Q: What does transition-state theory on rev-vdW-DF2//r2SCAN+rVV10 give for the reaction MoO2Br2 → MoO2Br* + Br* on amorphous Al2O3 with 7.2 OH/nm² (supercell area 1.11 nm², p_gas = 10 Pa) (remark: this method missed its lab check on sticking probabilities; includes a surface proton's move; one patch of a glass that a learned potential made; other bonds change too; the product can fall back, so it assumes a further step that takes 1 s; the slab has a lower form; with estimated vibrations)?
A: The log10 of the net rate per site in s⁻¹ at 150 °C, for this reaction in the absence of competing ones is -1.2, the log10 of the net rate per site in s⁻¹ at 250 °C, for this reaction in the absence of competing ones is -2.6, the log10 of the net rate per site in s⁻¹ at 350 °C, for this reaction in the absence of competing ones is -4.5 and the log10 of the net rate per site in s⁻¹ at 450 °C, for this reaction in the absence of competing ones is -5.8.

Task: estimate the transition-state theory on HSE06-D3(BJ)//r2SCAN+rVV10 result for the reaction O-H* + SiH3Cl → O-SiH3* + HCl on methylated amorphous SiO2 (a model of SiOCH), with 2.8 Si-CH3 and 1.4 OH per nm² (1.45 nm² cell, gas at 10 Pa) (remark: r2SCAN+rVV10 missed its lab check on sticking probabilities; one patch of a glass that a learned potential made; the slab may have a lower form).
Answer: log10 of the net rate per site in s⁻¹ at 150 °C, for this reaction in the absence of competing ones -6.9, log10 of the net rate per site in s⁻¹ at 250 °C, for this reaction in the absence of competing ones -5.5, log10 of the net rate per site in s⁻¹ at 350 °C, for this reaction in the absence of competing ones -4.5 and log10 of the net rate per site in s⁻¹ at 450 °C, for this reaction in the absence of competing ones -3.8

Q: What does transition-state theory on optB88-vdW//r2SCAN+rVV10 give for the reaction Ru(tmm)(CO)3 → Ru(tmm)(CO)2* + CO* (Ru(tmm)(CO)3 = tricarbonyl(trimethylenemethane)ruthenium) at a full inhibitor layer of N,N-dimethylaniline (bound by PhNMe2 → C8H10N* + ½ H2; 2.2 per nm²) on pristine TiN(100) (supercell area 1.78 nm², p_gas = 10 Pa) (remark: not checked against measurements; a by-product's leaving isn't counted; its electronic state is in doubt; the product can fall back, so it assumes a further step that takes 1 s; with estimated vibrations)?
A: The log10 of the net rate per site in s⁻¹ at 150 °C, for this reaction in the absence of competing ones is -20.3, the log10 of the net rate per site in s⁻¹ at 250 °C, for this reaction in the absence of competing ones is -19.0 and the log10 of the net rate per site in s⁻¹ at 350 °C, for this reaction in the absence of competing ones is -18.1.

Task: estimate the transition-state theory on HSE06-D3(BJ)//r2SCAN+rVV10 result for the reaction [C5H5N]H* + Ru(EtCp)2 → [C5H5N]Ru(EtCp)* + EtCpH (Ru(EtCp)2 = bis(ethylcyclopentadienyl)ruthenium) at a full inhibitor layer of pyridine (bound by pyridine + H* → C5H6N*; 1.4 per nm²), less one molecule per cell, on amorphous TiO2 with 4.1 OH/nm² (supercell area 1.46 nm², p_gas = 10 Pa) (remark: not checked against measurements; one patch of a glass that a learned potential made; with estimated vibrations).
Answer: log10 of the net rate per site in s⁻¹ at 150 °C, for this reaction in the absence of competing ones -15.4, log10 of the net rate per site in s⁻¹ at 250 °C, for this reaction in the absence of competing ones -12.7 and log10 of the net rate per site in s⁻¹ at 350 °C, for this reaction in the absence of competing ones -10.9

Task: estimate the transition-state theory on r2SCAN+rVV10 result for the reaction [C2H3O2]* + MoCp2H2 → H* + [C2H3O2]MoH(C5H5)2* (MoCp2H2 = bis(cyclopentadienyl)dihydridomolybdenum) at a full inhibitor layer of acetic acid (bound by AcOH → C2H3O2* + ½ H2; 7.4 per nm²) on bare tungsten(110) (supercell area 1.48 nm², p_gas = 10 Pa) (remark: not checked against measurements; from a constrained structure, not a true saddle; the final products' energy is unknown; with estimated vibrations).
Answer: log10 of the net rate per site in s⁻¹ at 150 °C, for this reaction in the absence of competing ones -104.3, log10 of the net rate per site in s⁻¹ at 250 °C, for this reaction in the absence of competing ones -84.6 and log10 of the net rate per site in s⁻¹ at 350 °C, for this reaction in the absence of competing ones -71.1

Q: What does transition-state theory on optB88-vdW//r2SCAN+rVV10 give for the reaction O-H* + Mo(C6H6)2 → O-Mo(C6H6)(C6H6·H)* on Cu2O(100) with 5.6 bridging OH per 100 Å² (model for the native oxide on copper) (supercell area 1.43 nm², p_gas = 10 Pa) (remark: r2SCAN+rVV10 missed its lab check on sticking probabilities; a lower path may exist; a structure isn't fully relaxed; the product can fall back, so it assumes a further step that takes 1 s; with estimated vibrations)?
A: The log10 of the net rate per site in s⁻¹ at 150 °C, for this reaction in the absence of competing ones is -11.2, the log10 of the net rate per site in s⁻¹ at 250 °C, for this reaction in the absence of competing ones is -11.4, the log10 of the net rate per site in s⁻¹ at 350 °C, for this reaction in the absence of competing ones is -11.5 and the log10 of the net rate per site in s⁻¹ at 450 °C, for this reaction in the absence of competing ones is -11.6.

Task: estimate the transition-state theory on r2SCAN+rVV10 result for the reaction Ru(tmm)(CO)3 → Ru(tmm)(CO)2* + CO (Ru(tmm)(CO)3 = tricarbonyl(trimethylenemethane)ruthenium) at a full inhibitor layer of acetic acid (bound by AcOH + OH* → C2H3O2* + H2O; 6.7 per nm²), less one molecule per cell, on amorphous HfO2 with 6.7 OH/nm² (supercell area 1.19 nm², p_gas = 10 Pa) (remark: not checked against measurements; a surface atom is drawn up, over an unknown barrier; from a constrained structure, not a true saddle; one patch of a glass that a learned potential made; the final products' energy is unknown; with estimated vibrations).
Answer: log10 of the net rate per site in s⁻¹ at 150 °C, for this reaction in the absence of competing ones -52.3, log10 of the net rate per site in s⁻¹ at 250 °C, for this reaction in the absence of competing ones -42.4 and log10 of the net rate per site in s⁻¹ at 350 °C, for this reaction in the absence of competing ones -35.6

Q: What does transition-state theory on rev-vdW-DF2//r2SCAN+rVV10 give for the reaction Ru(dmpd)2 → C14H21Ru* + H* (by C-H scission; Ru(dmpd)2 = bis(2,4-dimethylpentadienyl)ruthenium) at a full inhibitor layer of (dimethylamino)trimethylsilane (bound by SiMe3(NMe2) → SiC5H14N* + ½ H2; 1.9 per nm²), less one molecule per cell, on bare Ru(0001) (1.57 nm² cell, gas at 10 Pa) (remark: not checked against measurements; the inhibitors move aside, over an unknown barrier; with estimated vibrations)?
A: The log10 of the net rate per site in s⁻¹ at 150 °C, for this reaction in the absence of competing ones is 4.2, the log10 of the net rate per site in s⁻¹ at 250 °C, for this reaction in the absence of competing ones is 4.1 and the log10 of the net rate per site in s⁻¹ at 350 °C, for this reaction in the absence of competing ones is 4.1.

Q: What does transition-state theory on optB88-vdW//r2SCAN+rVV10 give for the reaction Ru(tmm)(CO)3 → Ru(tmm)(CO)2* + CO* (Ru(tmm)(CO)3 = tricarbonyl(trimethylenemethane)ruthenium) at a full inhibitor layer of methanesulfonic acid (bound by MeSO3H → CH3SO3* + ½ H2; 5.4 per nm²) on bare copper(111) (supercell area 1.48 nm², p_gas = 10 Pa) (remark: not checked against measurements; a higher saddle may lie on the way; a surface atom is drawn up, over an unknown barrier; an unconfirmed saddle; the inhibitors move aside, over an unknown barrier; the product can fall back, so it assumes a further step that takes 1 s; the reference layer relaxed to a lower form; with estimated vibrations)?
A: The log10 of the net rate per site in s⁻¹ at 150 °C, for this reaction in the absence of competing ones is -22.9, the log10 of the net rate per site in s⁻¹ at 250 °C, for this reaction in the absence of competing ones is -21.0 and the log10 of the net rate per site in s⁻¹ at 350 °C, for this reaction in the absence of competing ones is -19.7.

Task: estimate the transition-state theory on HSE06-D3(BJ)//r2SCAN+rVV10 result for the reaction Ru(dmbd)(CO)3 → Ru(dmbd)(CO)2* + CO (Ru(dmbd)(CO)3 = tricarbonyl(2,3-dimethylbutadiene)ruthenium) at a full inhibitor layer of acetylacetone (enol) (bound by Hacac + NH2* → C5H7O2* + NH3; 3.4 per nm²) on NH2/NH-terminated amorphous Si3N4 (4.3 NH2/nm², 4.3 NH/nm²) (supercell area 1.16 nm², p_gas = 10 Pa) (remark: not checked against measurements; a structure isn't fully relaxed; from a constrained structure, not a true saddle; its edge-sharing tetrahedra may be unusually reactive; one patch of a glass that a learned potential made; the final products' energy is unknown; the slab has a lower form; with estimated vibrations).
Answer: log10 of the net rate per site in s⁻¹ at 150 °C, for this reaction in the absence of competing ones -88.5, log10 of the net rate per site in s⁻¹ at 250 °C, for this reaction in the absence of competing ones -71.6 and log10 of the net rate per site in s⁻¹ at 350 °C, for this reaction in the absence of competing ones -60.2

Task: estimate the transition-state theory on optB88-vdW//r2SCAN+rVV10 result for the reaction [C4H9O3P]H* + Hf(NMe2)4 → [C4H9O3P]Hf(NMe2)3* + HNMe2 (Hf(NMe2)4 = tetrakis(dimethylamido)hafnium) at a full inhibitor layer of butylphosphonic acid (bound by BuPO3H2 → PC4H10O3* + ½ H2; 5.9 per nm²) on bare molybdenum(110) (supercell area 1.54 nm², p_gas = 10 Pa) (remark: not checked against measurements; from a constrained structure, not a true saddle; the final products' energy is unknown; with estimated vibrations).
Answer: log10 of the net rate per site in s⁻¹ at 150 °C, for this reaction in the absence of competing ones -62.4, log10 of the net rate per site in s⁻¹ at 250 °C, for this reaction in the absence of competing ones -51.7 and log10 of the net rate per site in s⁻¹ at 350 °C, for this reaction in the absence of competing ones -44.4

Task: estimate the transition-state theory on optB88-vdW//r2SCAN+rVV10 result for the reaction BuSH → SBu* + H* (by S-H scission; BuSH = butanethiol) on bare cobalt(0001) (supercell area 0.84 nm², p_gas = 10 Pa) (remark: r2SCAN+rVV10 missed its lab check on sticking probabilities).
Answer: log10 of the net rate per site in s⁻¹ at 150 °C, for this reaction in the absence of competing ones 4.4, log10 of the net rate per site in s⁻¹ at 250 °C, for this reaction in the absence of competing ones 4.4, log10 of the net rate per site in s⁻¹ at 350 °C, for this reaction in the absence of competing ones 4.3 and log10 of the net rate per site in s⁻¹ at 450 °C, for this reaction in the absence of competing ones 4.3

Task: estimate the transition-state theory on rev-vdW-DF2//r2SCAN+rVV10 result for the reaction O-H* + Mo(C6H6)2 → O-Mo(C6H6)(C6H6·H)* on amorphous Ta2O5 with 4.7 OH/nm² (supercell area 1.27 nm², p_gas = 10 Pa) (remark: this method missed its lab check on sticking probabilities; a lower path may exist; a structure isn't fully relaxed; one patch of a glass that a learned potential made; the product can fall back, so it assumes a further step that takes 1 s; the slab has a lower form).
Answer: log10 of the net rate per site in s⁻¹ at 150 °C, for this reaction in the absence of competing ones -3.9, log10 of the net rate per site in s⁻¹ at 250 °C, for this reaction in the absence of competing ones -5.4, log10 of the net rate per site in s⁻¹ at 350 °C, for this reaction in the absence of competing ones -6.8 and log10 of the net rate per site in s⁻¹ at 450 °C, for this reaction in the absence of competing ones -7.7